DFT results

formula, case, method, remark, result
surface step AlH(CH3)2(ads) → AlH(CH3)(ads) + CH3(ads) on Al/Ir-terminated IrAl(110) with a preadsorbed F coverage of 9.8 nm⁻², surface cell area 1.02 nm², harmonic transition-state theory on r2SCAN+rVV10//rev-vdW-DF2, "the same calculation in rev-vdW-DF2 missed its lab check on clean surfaces' barriers; the surface itself rearranges; the layer rearranges into a higher form than its reference, and a lower one may exist; an adsorbed state may be short-lived; it may split as it lands; the layer has a lower arrangement that the search missed; the saddle has no imaginary mode on a rigid slab; the search may have missed a lower arrangement of the layer; may include a further rebuilding of the surface", base-10 logarithm of the forward reaction rate constant in s⁻¹ at 200 °C 9.9; base-10 logarithm of the forward reaction rate constant in s⁻¹ at 300 °C 10.4; base-10 logarithm of the forward reaction rate constant in s⁻¹ at 400 °C 10.7
the reaction Al(CH2CHCH2)(N(CH3)2)* → Al(N(CH3)2)* + CH2CHCH2* on Al-terminated Ni2Al3(10-11), -, harmonic transition-state theory on r2SCAN+rVV10//rev-vdW-DF2, "the same calculation in rev-vdW-DF2 missed its lab check on barriers; the barrier may be too low, as DFT didn't follow the whole path", "base-10 logarithm of the forward reaction rate constant in s⁻¹ at 200 °C 0.9; base-10 logarithm of the forward reaction rate constant in s⁻¹ at 300 °C 3.1; base-10 logarithm of the forward reaction rate constant in s⁻¹ at 400 °C 4.7; log10 kb (s⁻¹ per site, unit coverages) at 300 °C 4.4"
cyclo[CH(O)CH2CH2CHCHCH2CH2CH](ads) + O(ads) → cyclo[CCH(O)CH2CH2CHCHCH2CH2](ads) + OH(ads) on Rh(100), -, harmonic transition-state theory on rev-vdW-DF2, this method missed its lab check on barriers, "lg(kf/s⁻¹) at 200 °C, site-normalised, unit coverages 4.9; lg(kf/s⁻¹) at 300 °C, site-normalised, unit coverages 6.3; lg(kf/s⁻¹) at 400 °C, site-normalised, unit coverages 7.3; log10 kb (s⁻¹ per site, unit coverages) at 300 °C 0.8"
reaction Ir(C2H4)2(acac)* → Ir(C2H4)(acac)* + C2H4* on Ir(111) precovered with 7.4 Si per nm², "1.61 nm² cell, acac: acetylacetonate", harmonic transition-state theory on rev-vdW-DF2, "this method missed its lab check on clean surfaces' barriers; the surface itself rearranges; may be too fast, as any rise to the separated fragments isn't counted", "base-10 logarithm of the forward reaction rate constant in s⁻¹ at 200 °C 2.2; base-10 logarithm of the forward reaction rate constant in s⁻¹ at 300 °C 4.2; base-10 logarithm of the forward reaction rate constant in s⁻¹ at 400 °C 5.5; log10 γ at 300 °C, γ = reaction probability per gas-surface collision 0.0"
SiBr3N(CH3)2* → SiBr2N(CH3)2* + Br* on the Mo/Si-terminated (110) surface of tetragonal MoSi2, -, harmonic transition-state theory on optB88-vdW//rev-vdW-DF2, the same calculation in rev-vdW-DF2 missed its lab check on barriers; an adsorbate has partly split; further bonds break past the saddle, base-10 logarithm of the forward reaction rate constant in s⁻¹ at 200 °C 9.2; base-10 logarithm of the forward reaction rate constant in s⁻¹ at 300 °C 9.5; base-10 logarithm of the forward reaction rate constant in s⁻¹ at 400 °C 9.7
the reaction AlH* → Al* + H* on Ni(111), -, harmonic transition-state theory on r2SCAN+rVV10//rev-vdW-DF2, the same calculation in rev-vdW-DF2 missed its lab check on barriers; the saddle is mainly another motion than the bond's breaking, "base-10 logarithm of the forward reaction rate constant in s⁻¹ at 200 °C 5.5; base-10 logarithm of the forward reaction rate constant in s⁻¹ at 300 °C 6.8; base-10 logarithm of the forward reaction rate constant in s⁻¹ at 400 °C 7.7; log10 kb (s⁻¹ per site, unit coverages) at 300 °C 6.5"
reaction Si2Cl6* → 2 SiCl3* on Si-terminated IrSi(011) (axes b < a < c) precovered with 7.6 Si per nm², surface cell area 1.57 nm², harmonic transition-state theory on rev-vdW-DF2, "this method missed its lab check on clean surfaces' barriers; only an estimate, as no saddle converged; may be too fast, as any rise to the separated fragments isn't counted", "base-10 logarithm of the forward reaction rate constant in s⁻¹ at 200 °C 2.8; base-10 logarithm of the forward reaction rate constant in s⁻¹ at 300 °C 4.6; base-10 logarithm of the forward reaction rate constant in s⁻¹ at 400 °C 5.9; log10 γ at 300 °C, γ = reaction probability per gas-surface collision -7.7"
surface reaction RuF5(ads) + AlCl3(ads) → AlCl3F(ads) + RuF4(ads) on Al/Ru-terminated RuAl(110), -, harmonic transition-state theory on RPBE//rev-vdW-DF2, "the path may rise further; only an estimate, as no saddle converged; further bonds break past the saddle", "lg(kf/s⁻¹) at 200 °C, site-normalised, unit coverages 8.6; lg(kf/s⁻¹) at 300 °C, site-normalised, unit coverages 9.3; lg(kf/s⁻¹) at 400 °C, site-normalised, unit coverages 9.8; log10 kb (s⁻¹ per site, unit coverages) at 300 °C -1.5"
Mo((CH3)3CN)2(N(CH3)2)2* → Mo(CH3C(CH2)(CH3)N)((CH3)3CN)(N(CH3)2)2* + H* on Mo(321) with 5.4 CO/nm² preadsorbed, surface cell area 1.67 nm², harmonic transition-state theory on RPBE//rev-vdW-DF2, "may be too fast, as any rise to the separated fragments isn't counted; the reactant is unbound in this method, so this means little", base-10 logarithm of the forward reaction rate constant in s⁻¹ at 200 °C 6.7; base-10 logarithm of the forward reaction rate constant in s⁻¹ at 300 °C 7.8; base-10 logarithm of the forward reaction rate constant in s⁻¹ at 400 °C 8.6
formation of SiH3SiH2SiH2* and H* from Si3H8* on the Co/Si-terminated CoSi(100) slab with CO preadsorbed at a surface density of 3.4 nm⁻², surface cell area 1.17 nm², harmonic transition-state theory on optB88-vdW//rev-vdW-DF2, the same calculation in rev-vdW-DF2 missed its lab check on clean surfaces' barriers; it may split as it lands, base-10 logarithm of the forward reaction rate constant in s⁻¹ at 200 °C 12.0; base-10 logarithm of the forward reaction rate constant in s⁻¹ at 300 °C 12.4; base-10 logarithm of the forward reaction rate constant in s⁻¹ at 400 °C 12.6
elementary step CH2NH* → CH2* + NH* over Al/Cu-terminated η2-CuAl(001) with lattice axes ordered b < c < a, -, harmonic transition-state theory on optB88-vdW//rev-vdW-DF2, the same calculation in rev-vdW-DF2 missed its lab check on barriers, "base-10 logarithm of the forward reaction rate constant in s⁻¹ at 200 °C -1.9; base-10 logarithm of the forward reaction rate constant in s⁻¹ at 300 °C 0.9; base-10 logarithm of the forward reaction rate constant in s⁻¹ at 400 °C 2.9; log10 kb (s⁻¹ per site, unit coverages) at 300 °C -0.9; log10 γ at 300 °C, γ = reaction probability per gas-surface collision 0.0"
surface reaction BH2N(C(CH3)(NCH3))(CH3)(ads) → BHN(C(CH3)(NCH3))(CH3)(ads) + H(ads) on Co(0001), -, harmonic transition-state theory on rev-vdW-DF2, "this method missed its lab check on barriers; a lower, chelated state may have been missed", base-10 logarithm of the forward reaction rate constant in s⁻¹ at 200 °C 11.2; base-10 logarithm of the forward reaction rate constant in s⁻¹ at 300 °C 11.5; base-10 logarithm of the forward reaction rate constant in s⁻¹ at 400 °C 11.8
the reaction MoOCl4* + SiCl3* → MoOCl3* + SiCl4* on Si-terminated Mo5Si3(110), -, harmonic transition-state theory on r2SCAN+rVV10//rev-vdW-DF2, "the same calculation in rev-vdW-DF2 missed its lab check on barriers; the barrier may be too low, as DFT didn't follow the whole path; a much lower path may exist", "lg(kf/s⁻¹) at 200 °C, site-normalised, unit coverages -3.0; lg(kf/s⁻¹) at 300 °C, site-normalised, unit coverages -0.3; lg(kf/s⁻¹) at 400 °C, site-normalised, unit coverages 1.6"
reaction Al(N(CH3)2)2* + CuI* → Al(N(CH3)2)2I* + Cu* on Al/Cu-terminated θ-CuAl2(101), -, harmonic transition-state theory on RPBE//rev-vdW-DF2, the surface itself rearranges, "lg(kf/s⁻¹) at 200 °C, site-normalised, unit coverages 10.5; lg(kf/s⁻¹) at 300 °C, site-normalised, unit coverages 10.8; lg(kf/s⁻¹) at 400 °C, site-normalised, unit coverages 11.0; log10 kb (s⁻¹ per site, unit coverages) at 300 °C 9.4"
reaction cyclo[C(CH)CHCHCHCH]* → cyclo[CCHCHCHCH]* + CH* on Si-terminated HfSi(210) (axes b < c < a), -, harmonic transition-state theory on rev-vdW-DF2, this method missed its lab check on barriers, "base-10 logarithm of the forward reaction rate constant in s⁻¹ at 200 °C -2.6; base-10 logarithm of the forward reaction rate constant in s⁻¹ at 300 °C 0.2; base-10 logarithm of the forward reaction rate constant in s⁻¹ at 400 °C 2.1; log10 kb (s⁻¹ per site, unit coverages) at 300 °C -3.0"
reaction Hf(CH3)(NH2)Cp2* → Hf(CH3)Cp2* + NH2* on Hf/N-terminated HfN(100), -, harmonic transition-state theory on optB88-vdW//rev-vdW-DF2, the same calculation in rev-vdW-DF2 missed its lab check on barriers, "base-10 logarithm of the forward reaction rate constant in s⁻¹ at 200 °C 4.8; base-10 logarithm of the forward reaction rate constant in s⁻¹ at 300 °C 6.3; base-10 logarithm of the forward reaction rate constant in s⁻¹ at 400 °C 7.4; log10 kb (s⁻¹ per site, unit coverages) at 300 °C 10.7"
TiBr2_ads + H_ads → TiBr_ads + HBr_ads on mixed Si/Ti-terminated C54-TiSi2(131) (a < b < c), -, harmonic transition-state theory on optB88-vdW//rev-vdW-DF2, "the same calculation in rev-vdW-DF2 missed its lab check on barriers; no saddle, and the path may rise further", "lg(kf/s⁻¹) at 200 °C, site-normalised, unit coverages -15.1; lg(kf/s⁻¹) at 300 °C, site-normalised, unit coverages -10.0; lg(kf/s⁻¹) at 400 °C, site-normalised, unit coverages -6.4; log10 kb (s⁻¹ per site, unit coverages) at 300 °C 10.5"
elementary step CH3CH(CH3)OH* ⟶ CH3CH(CH3)O* + H* on a Ru(0001) surface precovered with hexafluoroacetylacetonate at 1.3 nm⁻², "1.59 nm² cell, hfac: hexafluoroacetylacetonate", harmonic transition-state theory on rev-vdW-DF2, "this method missed its lab check on clean surfaces' barriers; the barrier may be too high, as the path starts above the reactants' lowest state; may be too fast, as any rise to the separated fragments isn't counted", base-10 logarithm of the forward reaction rate constant in s⁻¹ at 200 °C 4.5; base-10 logarithm of the forward reaction rate constant in s⁻¹ at 300 °C 6.1; base-10 logarithm of the forward reaction rate constant in s⁻¹ at 400 °C 7.2
the reaction Zr(N(CH3)2)4* → Zr(CH3NCH2)(N(CH3)2)3* + H* on Al-terminated D023-ZrAl3(110), -, harmonic transition-state theory on RPBE//rev-vdW-DF2, "the barrier may be too low, as DFT didn't follow the whole path", "base-10 logarithm of the forward reaction rate constant in s⁻¹ at 200 °C 4.7; base-10 logarithm of the forward reaction rate constant in s⁻¹ at 300 °C 6.2; base-10 logarithm of the forward reaction rate constant in s⁻¹ at 400 °C 7.2; log10 kb (s⁻¹ per site, unit coverages) at 300 °C 3.4; log10 γ at 300 °C, γ = reaction probability per gas-surface collision -16.8"
the reaction Al(CH3)3* → Al(CH3)2* + CH3* on Al-terminated Al3Ta(110) precovered with 8.6 CH3O per nm², 1.4 nm² cell, harmonic transition-state theory on r2SCAN+rVV10//rev-vdW-DF2, "the same calculation in rev-vdW-DF2 missed its lab check on clean surfaces' barriers; an adsorbed state may be short-lived; the layer has a lower arrangement that the search missed; the saddle has no imaginary mode on a rigid slab; the surface itself rearranges; the layer rearranges into a higher form than its reference, and a lower one may exist; getting through the layer probably has a higher barrier", base-10 logarithm of the forward reaction rate constant in s⁻¹ at 200 °C -15.1; base-10 logarithm of the forward reaction rate constant in s⁻¹ at 300 °C -11.1; base-10 logarithm of the forward reaction rate constant in s⁻¹ at 400 °C -8.2
reaction AlH3(N(CH3)3)* → AlH2(N(CH3)3)* + H* on Al-terminated γ-TiAl(110) precovered with 17.5 Al per nm², surface cell area 1.37 nm², harmonic transition-state theory on r2SCAN+rVV10//rev-vdW-DF2, "the same calculation in rev-vdW-DF2 missed its lab check on clean surfaces' barriers; the slab's lower magnetic state isn't used; may be too fast, as any rise to the separated fragments isn't counted", "base-10 logarithm of the forward reaction rate constant in s⁻¹ at 200 °C 9.8; base-10 logarithm of the forward reaction rate constant in s⁻¹ at 300 °C 10.5; base-10 logarithm of the forward reaction rate constant in s⁻¹ at 400 °C 11.0; log10 γ at 300 °C, γ = reaction probability per gas-surface collision 0.0"
Ni(CH2CHCH2)2* dissociation to Ni(CH2CHCH2)* and CH2CHCH2* on the Si-terminated NiSi2(111) surface at a precoverage of 7.8 H nm⁻², surface cell area 1.15 nm², harmonic transition-state theory on r2SCAN+rVV10//rev-vdW-DF2, "the same calculation in rev-vdW-DF2 missed its lab check on clean surfaces' barriers; the layer rearranges into a higher form than its reference, and a lower one may exist; may be too fast, as any rise to the separated fragments isn't counted", base-10 logarithm of the forward reaction rate constant in s⁻¹ at 200 °C 10.1; base-10 logarithm of the forward reaction rate constant in s⁻¹ at 300 °C 10.8; base-10 logarithm of the forward reaction rate constant in s⁻¹ at 400 °C 11.2
reaction H2O* + O* → 2 OH* on Al/Rh-terminated RhAl(110) precovered with 6.9 Al(CH3) per nm², surface cell area 1.01 nm², harmonic transition-state theory on RPBE//rev-vdW-DF2, "an adsorbed state may be short-lived; the surface itself rearranges; the layer rearranges into a higher form than its reference, and a lower one may exist", "lg(kf/s⁻¹) at 200 °C, site-normalised, unit coverages -1.7; lg(kf/s⁻¹) at 300 °C, site-normalised, unit coverages 0.3; lg(kf/s⁻¹) at 400 °C, site-normalised, unit coverages 1.7"
W(CO)4* → W(CO)3* + CO* on W(110), -, harmonic transition-state theory on r2SCAN+rVV10//rev-vdW-DF2, the same calculation in rev-vdW-DF2 missed its lab check on barriers; a ligand is bound by another atom than usual, base-10 logarithm of the forward reaction rate constant in s⁻¹ at 200 °C 2.6; base-10 logarithm of the forward reaction rate constant in s⁻¹ at 300 °C 4.6; base-10 logarithm of the forward reaction rate constant in s⁻¹ at 400 °C 6.1
SiH2I2* → SiH2I* + I* on Si-terminated tetragonal WSi2(112) with 5.6 I/nm² preadsorbed, surface cell area 1.24 nm², harmonic transition-state theory on rev-vdW-DF2, "this method missed its lab check on clean surfaces' barriers; the surface itself rearranges; the layer has a lower arrangement that the search missed; the layer rearranges into a higher form than its reference, and a lower one may exist; may include a further rebuilding of the surface", base-10 logarithm of the forward reaction rate constant in s⁻¹ at 200 °C -5.4; base-10 logarithm of the forward reaction rate constant in s⁻¹ at 300 °C -2.3; base-10 logarithm of the forward reaction rate constant in s⁻¹ at 400 °C -0.1
AlF3* → AlF2* + F* on the Al-terminated NiAl(100) surface, -, harmonic transition-state theory on rev-vdW-DF2, this method missed its lab check on barriers, "base-10 logarithm of the forward reaction rate constant in s⁻¹ at 200 °C 8.2; base-10 logarithm of the forward reaction rate constant in s⁻¹ at 300 °C 9.0; base-10 logarithm of the forward reaction rate constant in s⁻¹ at 400 °C 9.7; log10 kb (s⁻¹ per site, unit coverages) at 300 °C 9.3; log10 γ at 300 °C, γ = reaction probability per gas-surface collision 0.0"
the reaction SiCl4* → SiCl3* + Cl* on Si-terminated NbSi2(10-12) precovered with 3.3 N(CH3)2 per nm², 1.53 nm² cell, harmonic transition-state theory on optB88-vdW//rev-vdW-DF2, "the same calculation in rev-vdW-DF2 missed its lab check on clean surfaces' barriers; the search may have missed a lower arrangement of the layer; may be too fast, as any rise to the separated fragments isn't counted", "base-10 logarithm of the forward reaction rate constant in s⁻¹ at 200 °C 2.5; base-10 logarithm of the forward reaction rate constant in s⁻¹ at 300 °C 4.2; base-10 logarithm of the forward reaction rate constant in s⁻¹ at 400 °C 5.3; log10 of the reactive sticking probability at 300 °C, assuming no blocking by the layer -6.4"
fragmentation of surface-bound Mo(C6H6)2(NH3) into surface-bound Mo(C6H6)(NH3) and C6H6 on the (001) face of beta-Mo2N terminated by molybdenum and nitrogen, -, harmonic transition-state theory on r2SCAN+rVV10//rev-vdW-DF2, "the same calculation in rev-vdW-DF2 missed its lab check on barriers; an adsorbate's ring lies on the surface, and has nearly left its metal", base-10 logarithm of the forward reaction rate constant in s⁻¹ at 200 °C 6.4; base-10 logarithm of the forward reaction rate constant in s⁻¹ at 300 °C 7.7; base-10 logarithm of the forward reaction rate constant in s⁻¹ at 400 °C 8.7
reaction Sc(N(CH3)2)3* → Sc(CH3NCH2)(N(CH3)2)2* + H* on Al/Sc-terminated Al3Sc(111) precovered with 10.3 H per nm², surface cell area 2.03 nm², harmonic transition-state theory on RPBE//rev-vdW-DF2, "the surface itself rearranges; may be too fast, as any rise to the separated fragments isn't counted", base-10 logarithm of the forward reaction rate constant in s⁻¹ at 200 °C -0.3; base-10 logarithm of the forward reaction rate constant in s⁻¹ at 300 °C 2.0; base-10 logarithm of the forward reaction rate constant in s⁻¹ at 400 °C 3.6
"Cp abstraction from adsorbed AlCpCl2, giving adsorbed AlCl2 and adsorbed Cp, on Al/Co-terminated CoAl(110)", -, harmonic transition-state theory on rev-vdW-DF2, "this method missed its lab check on barriers; an adsorbate's ring lies on the surface, and has nearly left its metal", base-10 logarithm of the forward reaction rate constant in s⁻¹ at 200 °C 7.0; base-10 logarithm of the forward reaction rate constant in s⁻¹ at 300 °C 8.2; base-10 logarithm of the forward reaction rate constant in s⁻¹ at 400 °C 9.0
"Ni(CH2CHCH2)2* → Ni(CH2CHCH2)* + CH2CHCH2* on the (111) face of NiSi, Ni/Si-terminated, with 2.6 N(CH3)2 nm⁻² preadsorbed", surface cell area 1.16 nm², harmonic transition-state theory on r2SCAN+rVV10//rev-vdW-DF2, "the same calculation in rev-vdW-DF2 missed its lab check on clean surfaces' barriers; the layer rearranges into a higher form than its reference, and a lower one may exist; no saddle was found on the path; may be too fast, as any rise to the separated fragments isn't counted", base-10 logarithm of the forward reaction rate constant in s⁻¹ at 200 °C 9.1; base-10 logarithm of the forward reaction rate constant in s⁻¹ at 300 °C 9.7; base-10 logarithm of the forward reaction rate constant in s⁻¹ at 400 °C 10.2
reaction SiH2Cl2* → SiH2Cl* + Cl* on Si-terminated Mo3Si(110) precovered with 8.9 Cl per nm², surface cell area 1.35 nm², harmonic transition-state theory on rev-vdW-DF2, "this method missed its lab check on clean surfaces' barriers; it may split as it lands; the layer rearranges into a higher form than its reference, and a lower one may exist; DFT didn't follow the whole path", base-10 logarithm of the forward reaction rate constant in s⁻¹ at 200 °C -20.3; base-10 logarithm of the forward reaction rate constant in s⁻¹ at 300 °C -14.8; base-10 logarithm of the forward reaction rate constant in s⁻¹ at 400 °C -11.0